{"compound": "quartz (O2Si)", "space_group": "P3_221, trigonal", "system": "H interstitial defect next to a Hf atom occupying a Si lattice site (H_{i}–Hf_{Si}), charge 0, spin 1/2, about C1 symmetry, nucleus: O with 2 Si at 1.61 Å, 2.46 Å from the atom with the most spin", "method": "HSE06 hybrid DFT", "remark": "this charge is never the stable one", "oxygen-17 hyperfine interaction tensor eigenvalue closest to zero [MHz]": -13.2, "intermediate-magnitude principal value of the ¹⁷O hyperfine tensor [MHz]": -13.2, "¹⁷O principal hyperfine coupling constant (largest in magnitude) [MHz]": -21.7, "core-polarisation term of the isotropic ¹⁷O HFCC [MHz]": 1.75}